First-principles data

With PBE+D3(BJ), we obtain for a two-dimensional (2D) nanosheet of indium aluminum gallium selenide (InAl$_2$GaSe$_6$) (biaxial in-plane strain ε = +1.2%) a calculated E$_g$ of 0.6 eV.
As measured, unstrained CdSe (sphalerite, F-43m) has a band gap of 1.7 eV (300 K, direct). Calculations on zinc-blende CdSe [F-43m] (-1.5% biaxial strain in the (111) plane) with PBEsol0 yield a calculated E$_g$ of 1.8 eV.
With DFT-PBEsol, we obtain for platinum indium phosphide (Pt$_5$InP) [P4/mmm, No. 123] ((001) in-plane biaxial strain of +1.5%, no out-of-plane cell relaxation) a calculated E$_g$ of 0.0 eV.
Calculations on ScGa$_2$BN$_4$ [Cm, No. 8] (using the Ga$_2$AlBN$_4$ cell parameters) with DFT-PBEsol yield a calculated E$_g$ of 2.3 eV.